First-principles data

1. underdense amorphous InGaZnO4 of density 5.24 g/cm³, O atom (neighbours Ga at 1.82 Å (which has 4 O), Zn at 1.99 Å (3 O), In at 2.11 Å (5 O); 3.1 Å from the defect) at an O vacancy with one H 2.5 Å away (charge 0; as H on metal; the missing O was bonded to 1 Ga and 2 Zn; the metals nearest to the vacant site are Ga at 1.7 Å, Zn at 1.8 Å, Zn at 2.2 Å, Ga at 3.5 Å and Zn at 3.6 Å): r²SCAN (remark: not checked against measurements; a learned potential made the glass; this form is never the stable one in HSE06) ¹⁷O a_iso -48.3 MHz, ¹⁷O hyperfine coupling Axx (smallest-magnitude principal value) -39.1 MHz, principal ¹⁷O HFCC (middle in magnitude) -39.1 MHz, principal ¹⁷O HFCC (largest in magnitude) -66.7 MHz